Simulation summary

1. Mo(CH2CHCH2)4(a) → Mo(CH2CHCH2)3(CH2CHCH)(a) + H(a) on the Mo(110) surface with a preadsorbed oxygen density of 11.4 atoms/nm², in-plane cell area 1.75 nm²: RPBE//rev-vdW-DF2 (remark: the layer has a lower arrangement that the search missed; the layer rearranges into a higher form than its reference, and a lower one may exist; a lower path may have been missed; the reactant is unbound in this method, so this means little) Ea from the adsorbed reactant 1.88 eV
2. loss of one H atom from adsorbed Rh(CH2CHCH2) to the Rh(100) surface, leaving Rh(CH2CHCH)* and H*: r²SCAN+rVV10//rev-vdW-DF2 (remark: the same calculation in rev-vdW-DF2 missed its lab check) Ea from the adsorbed reactant 0.33 eV
3. reaction (CH3)2NNH2* → N(CH3)2* + NH2* on Ru(0001) precovered with 1.9 (MeCp) per nm², in-plane cell area 1.59 nm²: rev-vdW-DF2 (remark: this method missed its lab check on clean surfaces' barriers) Ea from the adsorbed reactant 0.32 eV